ωB97X-D3(BJ) predicts that gaseous Si(CH2SiMe3)F3⁻ (doublet, anion of: trifluoro(trimethylsilylmethyl)silane) (remark: the ion is at best metastable) has a Hirshfeld charge of the central Si atom of 0.20 e, a Hirshfeld charge on the trimethylsilylmethyl ligand of -0.32 e, a lowest F Hirshfeld atomic charge of -0.30 e, a maximum Hirshfeld atomic charge q_max(F) of -0.28 e, a Hirshfeld spin population on the central Si atom of 0.66 and a Hirshfeld spin population on the trimethylsilylmethyl ligand of 0.11.
ωB97X-D3(BJ) gives gaseous SiMe2(NHSiMe3)⁻ (singlet, anion of: dimethyl(trimethylsilylamido)silicon) a Hirshfeld charge of the central Si atom of -0.06 e, a Hirshfeld fragment charge per coordinated methyl group of -0.27 e and a Hirshfeld charge on the trimethylsilylamido ligand of -0.41 e.
ωB97X-D3(BJ) predicts that gaseous Si(SiMe3)Cl2⁺ (singlet, cation of: dichloro(trimethylsilyl)silicon) has a Hirshfeld charge of the central Si atom of 0.48 e, a Hirshfeld charge on the trimethylsilyl ligand of 0.43 e and a Hirshfeld charge per Cl atom of 0.04 e.
ωB97X-D3(BJ) predicts that gaseous Si5H12⁺ (doublet, cation of: neopentasilane) has a Hirshfeld charge of the central Si atom of 0.10 e, a least positive Hirshfeld charge on one silyl ligand of 0.18 e, a most positive Hirshfeld charge on one silyl ligand of 0.27 e, a Hirshfeld spin population on the central Si atom of 0.40, a lowest Hirshfeld spin population on one silyl ligand of 0.03 and a highest Hirshfeld spin population on one silyl ligand of 0.27.
ωB97X-D3(BJ) gives gaseous Si(SiCl3)Cl (name: chloro(trichlorosilyl)silicon) a Hirshfeld charge of the central Si atom of 0.20 e, a Hirshfeld charge on the trichlorosilyl ligand of -0.11 e and a net Hirshfeld charge on the single-atom chlorine ligand of the central silicon of -0.10 e.
ωB97X-D3(BJ) gives gaseous Si(SiH3)F⁺ (doublet, cation of: fluoro(silyl)silicon) a Hirshfeld charge of the central Si atom of 0.70 e, a silyl Hirshfeld charge of 0.41 e, a F partial atomic charge (Hirshfeld) of -0.11 e, a Hirshfeld spin population on the central Si atom of 0.62, a spin population on the SiH3 fragment from Hirshfeld analysis of 0.32 and a Hirshfeld spin population on the F atom of 0.06.
ωB97X-D3(BJ) predicts that gaseous Si(SiH3)Cl3⁺ (doublet, cation of: trichloro(silyl)silane) has a Hirshfeld charge of the central Si atom of 0.39 e, a silyl Hirshfeld charge of 0.43 e, a Hirshfeld charge per Cl atom of 0.06 e, a Hirshfeld spin population on the central Si atom of 0.26, a spin population on the SiH3 fragment from Hirshfeld analysis of 0.45 and an unpaired spin population on each chlorine from Hirshfeld analysis of 0.10.
ωB97X-D3(BJ) gives gaseous SiH(OSiH3)⁺ (doublet, cation of: hydrido(siloxo)silicon) a Hirshfeld charge of the central Si atom of 0.83 e, a net Hirshfeld charge on the single-atom hydrogen ligand of the central silicon of 0.05 e, a Hirshfeld charge on the siloxo ligand of 0.12 e, a Hirshfeld spin population on the central Si atom of 0.71, a Hirshfeld atomic spin population of the lone hydrogen atom on the central silicon of 0.18 and a Hirshfeld spin population on the siloxo ligand of 0.11.
ωB97X-D3(BJ) predicts that gaseous Si(SiCl3)⁺ (singlet, rearranged, cation of: (trichlorosilyl)silicon) has a Hirshfeld charge of the central Si atom of 0.46 e.
ωB97X-D3(BJ) gives gaseous SiMe2(SiMe3)⁺ (singlet, cation of: dimethyl(trimethylsilyl)silicon) a Hirshfeld charge of the central Si atom of 0.56 e, a Hirshfeld fragment charge per coordinated methyl group of 0.06 e and a Hirshfeld charge on the trimethylsilyl ligand of 0.32 e.